When a free-standing 0.55 nm diameter [110] nanowire of Al3Sc [Pm-3m] (8 atoms per repeat, as Al6Sc2, 300 K, current along the wire) is calculated with PBEsol on rescaled r2SCAN geometries (remark: not checked against measurements), the G_ball (ΔEF = -0.2 eV) is 3.00 G₀, the G_ball (ΔEF = -0.1 eV) is 3.04 G₀, the G_ball (ΔEF = +0.1 eV) is 4.84 G₀ and the G_ball (ΔEF = +0.2 eV) is 3.58 G₀.

We ran r2SCAN on rescaled PBEsol geometries on a free-standing 0.44 nm diameter [100] nanowire of cubic Pt [Fm3̄m, #225] (4-atom repeat unit, axial transport at 300 K) (remark: not checked against measurements) and found that its Sharvin conductance is 3.99 G₀, its ballistic conductance per unit cross-sectional area is 1.99 ×10¹⁵ S/m², its per-area ballistic conductance ratio (G/A)/(G/A)_bulk is 0.963, its bulk-normalized conductivity (CRTA, same τ as bulk) is 0.832 and its majority-spin fraction of the ballistic conductance is 50 %.

We ran PBEsol on rescaled r2SCAN geometries on a free-standing 0.94 nm diameter [2-1-10] nanowire of hexagonal Ru [P6₃/mmc, #194] (14-atom repeat unit, axial transport at 300 K) (remark: not checked against measurements; functionals differ widely on its moments; its moments gain little, and may vanish with more k-points) and found that its Sharvin conductance is 16.2 G₀, its ballistic conductance per unit cross-sectional area is 1.81 ×10¹⁵ S/m², its per-area ballistic conductance ratio (G/A)/(G/A)_bulk is 1.23 and its bulk-normalized conductivity (CRTA, same τ as bulk) is 0.712.

We ran PBEsol on rescaled r2SCAN geometries on a free-standing 1.27 nm diameter [100] nanowire of cubic Al [Fm3̄m, #225] (32-atom repeat unit, axial transport at 300 K) (remark: not checked against measurements) and found that its Sharvin conductance is 21.7 G₀, its ballistic conductance per unit cross-sectional area is 1.30 ×10¹⁵ S/m², its per-area ballistic conductance ratio (G/A)/(G/A)_bulk is 0.843 and its bulk-normalized conductivity (CRTA, same τ as bulk) is 0.583.

We ran PBEsol + non-self-consistent spin-orbit coupling on rescaled r2SCAN geometries on a free-standing 0.83 nm diameter [110] nanowire of cubic Ta [Im3̄m, #229] (14-atom repeat unit, axial transport at 300 K) (remark: not checked against measurements; functionals differ widely on its moments) and found that its G_ball (ΔEF = -0.2 eV) is 4.58 G₀, its G_ball (ΔEF = -0.1 eV) is 5.00 G₀, its G_ball (ΔEF = +0.1 eV) is 4.47 G₀ and its G_ball (ΔEF = +0.2 eV) is 4.41 G₀.

When a free-standing 0.84 nm diameter [100] nanowire of RhSi [P213] (20 atoms per repeat, as Rh10Si10, 300 K, current along the wire) is calculated with RPBE on rescaled r2SCAN geometries (remark: not checked against measurements), the G_ball (ΔEF = -0.2 eV) is 2.76 G₀, the G_ball (ΔEF = -0.1 eV) is 2.00 G₀, the G_ball (ΔEF = +0.1 eV) is 2.16 G₀ and the G_ball (ΔEF = +0.2 eV) is 3.07 G₀.

When a free-standing 1.72 nm diameter [001] nanowire of CuAl2 [I4/mcm] (78 atoms per repeat, as Al52Cu26, 300 K, current along the wire) is calculated with RPBE on rescaled r2SCAN geometries (remark: not checked against measurements; the k-mesh may miscount a channel), the Sharvin conductance is 12.4 G₀, the ballistic conductance per unit cross-sectional area is 0.395 ×10¹⁵ S/m², the per-area ballistic conductance ratio (G/A)/(G/A)_bulk is 0.350 and the bulk-normalized conductivity (CRTA, same τ as bulk) is 0.139.

When a free-standing 0.47 nm diameter [111] nanowire of Au [Fm-3m] (7 atoms per repeat, 300 K, current along the wire) is calculated with PBEsol + non-self-consistent spin-orbit coupling on rescaled r2SCAN geometries (remark: not checked against measurements), the G_ball (ΔEF = -0.2 eV) is 1.77 G₀, the G_ball (ΔEF = -0.1 eV) is 1.41 G₀, the G_ball (ΔEF = +0.1 eV) is 0.999 G₀ and the G_ball (ΔEF = +0.2 eV) is 0.988 G₀.